{"compound": "O-deficient orthorhombic Pca2_1 ZrO₂ with uncompensated vacancies on 4.69% of the O sites", "system": "variable-cell relaxation to zero stress, Zr₃₂O₆₁ supercell", "method": "r2SCAN+rVV10", "average Bader charge of Zr [e]": 2.57, "average Bader charge of O [e]": -1.35}
{"compound": "polar orthorhombic (Pca21) ZrO2 with Se on 6.25% of the anion sites", "system": "variable-cell relaxation to zero stress, Zr₃₂O₆₀Se₄ supercell", "method": "r2SCAN+rVV10", "average Bader charge of Zr [e]": 2.64, "average Bader charge of O [e]": -1.34, "average Bader charge of Se [e]": -1.03}
{"compound": "t-phase HfO₂ (P42/nmc) with 75 cation % Zr filled layer by layer into adjacent cation planes stacked along [100] of the polar phase", "system": "variable-cell relaxation to zero stress, Zr₂₄Hf₈O₆₄ supercell", "method": "r2SCAN+rVV10", "average Bader charge of Zr [e]": 2.70, "average Bader charge of Hf [e]": 2.74, "average Bader charge of O [e]": -1.35}
{"compound": "polar orthorhombic (Pca21) ZrO2", "system": "(001) film at +2% biaxial strain", "method": "r2SCAN+rVV10", "average Bader charge of Zr [e]": 2.69, "average Bader charge of O [e]": -1.35}
{"compound": "monoclinic (P21/c) ZrO2 with N on 3.12% of the anion sites and F on 3.12% of the anion sites", "system": "variable-cell relaxation to zero stress, Zr₃₂O₆₀N₂F₂ supercell", "method": "r2SCAN+rVV10", "average Bader charge of Zr [e]": 2.67, "average Bader charge of O [e]": -1.34, "average Bader charge of N [e]": -1.69, "average Bader charge of F [e]": -0.81}
{"compound": "monoclinic ZrO₂ (P21/c) with uncompensated O vacancies on 3.12% of O sites", "system": "lattice-matched to the (001) plane of the polar phase at +2% biaxial strain, in its own lowest-energy orientation, Zr₃₂O₆₂ supercell", "method": "r2SCAN+rVV10", "average Bader charge of Zr [e]": 2.61, "average Bader charge of O [e]": -1.35}
{"compound": "monoclinic (P21/c) ZrO2 with uncompensated vacancies on 1.56% of the O sites", "system": "clamped to the polar phase's (111) plane at 0% biaxial strain, in its own lowest orientation, Zr32O63 cell", "method": "r2SCAN+rVV10", "remark": "the monoclinic phase is strongly distorted", "average Bader charge of Zr [e]": 2.65, "average Bader charge of O [e]": -1.35}
{"compound": "P21/c monoclinic HfO₂ doped with Zr on 25% of cation sites, dopants filling adjacent cation planes in turn, planes normal to b of the polar phase", "system": "variable-cell relaxation to zero stress, Hf₂₄Zr₈O₆₄ supercell", "method": "r2SCAN+rVV10", "average Bader charge of Zr [e]": 2.68, "average Bader charge of Hf [e]": 2.72, "average Bader charge of O [e]": -1.36}